First-principles data

Formula  Symmetry  Case  Theory  Result
GeS  P63mc  at 600 K  r2SCAN+rVV10  lattice thermal conductivity κL 2.2 W/m·K; phonon thermal conductivity of the isotopically pure crystal 2.3 W/m·K; κL at 100 nm grain size 1.9 W/m·K; lattice thermal diffusivity (D_lat) 1.3 mm²/s; isochoric heat capacity per unit volume 1.73 MJ/(m³ K); heat-capacity-weighted anharmonic linewidth-to-frequency ratio in percent 6.3
RuP2O7  P-1, #2  calculated at 600 K  DFT-r2SCAN  κ_lat (a axis) 4.6 W/m·K; LTC along the b-axis 3.9 W/m·K; lattice thermal conductivity along the c axis 3.4 W/m·K